DFT results

Task: estimate the PBEsol result for Li incorporated on the Co sublattice (Li_{Co}) in Heusler Co₂FeSi (1 of 16 replaced).
Answer: unit-cell edge length a 5.549 Å, average distance from the impurity site to the 8 nearest atoms 2.412 Å and ΔV/V (per-atom volumes) -0.053 %

Task: estimate the r2SCAN result for Ta incorporated on the Ir sublattice (Ta_{Ir}) in cubic CrIr₃ [Pm3̄m, No. 221] (1 of 24 replaced).
Answer: unit-cell edge length a 3.820 Å, average distance from the impurity site to the 12 nearest atoms 2.729 Å and ΔV/V (per-atom volumes) 1.064 %

Task: estimate the r2SCAN result for Na incorporated on the Cd sublattice (Na_{Cd}) in wurtz-stannite Ag₂CdSiS₄ (1 of 4 replaced).
Answer: unit-cell edge length a 7.689 Å, lattice constant b 7.025 Å, unit-cell edge length c 6.618 Å, average distance from the impurity site to the 4 nearest atoms 2.705 Å and ΔV/V (per-atom volumes) 0.441 %

Task: estimate the r2SCAN result for C incorporated on the P sublattice (C_{P}) (site 1 of 4) in monoclinic Ga₃Al₂NP₄ [Cm, No. 8] (1 of 12 replaced).
Answer: unit-cell edge length a 12.18 Å, lattice constant b 3.662 Å, unit-cell edge length c 9.051 Å, average distance from the impurity site to the 4 nearest atoms 1.994 Å and ΔV/V (per-atom volumes) -3.511 %

Q: What does r2SCAN give for orthorhombic RuCoNi₂Si₈ [Fmmm, No. 69]?
A: The unit-cell edge length a is 7.662 Å, the lattice constant b is 7.675 Å and the unit-cell edge length c is 10.84 Å.

Task: estimate the r2SCAN result for monoclinic CaMg₂Zn₉ [C2/m, No. 12].
Answer: unit-cell edge length a 9.066 Å, lattice constant b 5.216 Å and unit-cell edge length c 8.874 Å

Q: What does r2SCAN give for tetragonal ordered Sr₀.₅Ca₀.₅TiO₃ [I4̄2m, No. 121]?
A: The unit-cell edge length a is 5.442 Å and the unit-cell edge length c is 7.842 Å.

Task: estimate the rev-vdW-DF2 result for monoclinic Sb₂SeTe₂ [C2/m, No. 12].
Answer: unit-cell edge length a 20.12 Å, lattice constant b 4.230 Å, unit-cell edge length c 7.323 Å, ρ 6.194 g/cm^3, average nearest-neighbor distance 2.934 Å and lattice angle β of the conventional cell 96.29 °

Task: estimate the r2SCAN result for triclinic PbSn₂ZnS₄ [P1, No. 1].
Answer: unit-cell edge length a 3.969 Å, lattice constant b 6.904 Å and unit-cell edge length c 8.003 Å

Task: estimate the r2SCAN result for WPd8 [I4/mmm].
Answer: unit-cell edge length a 8.274 Å, unit-cell edge length c 3.925 Å, ρ 12.79 g/cm^3, average nearest-neighbor distance 2.695 Å and closest atom–atom distance 2.676 Å

Task: estimate the r2SCAN result for orthorhombic ordered W₀.₅Mo₀.₅Ge₂ [Cmmm, No. 65].
Answer: unit-cell edge length a 4.696 Å, lattice constant b 8.184 Å and unit-cell edge length c 4.698 Å

Task: estimate the PBEsol result for Lu incorporated on the Y sublattice (Lu_{Y}) in rhombohedral Y₆IrO₁₂ [R3̄, No. 148] (1 of 12 replaced).
Answer: unit-cell edge length a 9.690 Å, unit-cell edge length c 9.251 Å, average distance from the impurity site to the 7 nearest atoms 2.302 Å and ΔV/V (per-atom volumes) -0.417 %